amorphous SiO2 surface bearing 4.1 OH groups per nm², tetrakis(dimethylamido)hafnium adsorbed on a full inhibitor layer of acetic acid (bound by AcOH + OH* → C2H3O2* + H2O; 3.4 per nm²), lateral cell area: 1.45 nm² by rev-vdW-DF2//r2SCAN+rVV10 (remark: not checked against measurements; one patch of a glass that a learned potential made; the slab has a lower form) => molecular adsorption energy, E(surface + molecule) − E(surface) − E(molecule) -0.83 eV
bare Ru(0001), H2O adsorbed on a full inhibitor layer of ethanol (bound by EtOH → C2H5O* + ½ H2; 5.7 per nm²), 1.57 nm² cell by optB88-vdW//r2SCAN+rVV10 (remark: r2SCAN+rVV10 missed its lab check on layers' densities and losses; includes a rearrangement of the surface) => molecular adsorption energy, E(surface + molecule) − E(surface) − E(molecule) -0.43 eV
bare W(110) slab, methoxo(methyl)bis(methylcyclopentadienyl)hafnium adsorbed on a full inhibitor layer of 3-hexyne (bound by hexyne → C6H9* + ½ H2; 3.4 per nm²), less one molecule per cell,, lateral cell area: 1.48 nm² by r2SCAN+rVV10 (remark: not checked against measurements) => molecular adsorption energy, E(surface + molecule) − E(surface) − E(molecule) -0.97 eV
amorphous Si3N4 with 4.3 NH2 and 4.3 NH per 100 Å² of surface, (1-ethyl-1,4-cyclohexadiene)(ethylbenzene)ruthenium adsorbed on a full inhibitor layer of acetylacetone (enol) (bound by Hacac + NH2* → C5H7O2* + NH3; 3.4 per nm²), less one molecule per cell,, lateral cell area: 1.16 nm² by optB88-vdW//r2SCAN+rVV10 (remark: not checked against measurements; one patch of a glass that a learned potential made; the slab has a lower form) => molecular adsorption energy, E(surface + molecule) − E(surface) − E(molecule) -1.12 eV
TiN(111) + 1 ML O (next-layer N sites) + 1/3 ML H (on O), MoO2Br2 adsorbed, lateral cell area: 0.93 nm² by r2SCAN+rVV10 (remark: not checked against measurements; crowded by its periodic images; the adsorbed molecule is an ion) => molecular adsorption energy, E(surface + molecule) − E(surface) − E(molecule) -1.26 eV
amorphous HfO2 with 6.7 OH per nm², methoxo(methyl)bis(methylcyclopentadienyl)hafnium adsorbed on a full inhibitor layer of bis(dimethylamino)dimethylsilane (bound by SiMe2(NMe2)2 + H* → SiC4H12N* + C2H7N; 1.7 per nm²), 1.19 nm² cell by ωB97M-V//r2SCAN+rVV10 (remark: not checked against measurements; one patch of a glass that a learned potential made) => molecular adsorption energy, E(surface + molecule) − E(surface) − E(molecule) -0.86 eV
bare Mo(110) slab, MoCl5 adsorbed on a full inhibitor layer of acetone (bound by acetone → C3H5O* + ½ H2; 4.6 per nm²), lateral cell area: 1.54 nm² by r2SCAN+rVV10 (remark: not checked against measurements; the adsorbed precursor is ionized, so this holds only at about one per cell) => molecular adsorption energy, E(surface + molecule) − E(surface) − E(molecule) -1.88 eV
amorphous Al2O3 surface bearing 7.2 OH groups per nm², H2 adsorbed on a full inhibitor layer of benzotriazole (bound by benzotriazole + OH* → C6H4N3* + H2O; 3.6 per nm²), lateral cell area: 1.11 nm² by r2SCAN+rVV10 (remark: this method missed its lab check on layers' densities and losses; includes a surface proton's move; one patch of a glass that a learned potential made; the slab has a lower form) => molecular adsorption energy, E(surface + molecule) − E(surface) − E(molecule) -0.18 eV